Calculated properties

Compound  Symmetry  System  Method  ¹⁴N isotropic hyperfine coupling constant [MHz]  ¹⁴N anisotropic hyperfine constant b (A∥ = a + 2b) [MHz]  Quadrupolar coupling constant C_Q for nitrogen-14 [MHz]  net spin within the atom's Voronoi cell [electrons]
β-silicon nitride  #176  Au-on-Si substitution (AuSi), charge -2, spin 1/2, about C1 symmetry, nucleus: N with 2 Si at 1.66 to 1.67 Å and 1 Au at 2.09 Å, 2.09 Å from the atom with the most spin  DD-PBE0 on HSE06 geometries  52.6  13.0  -3.00  0.256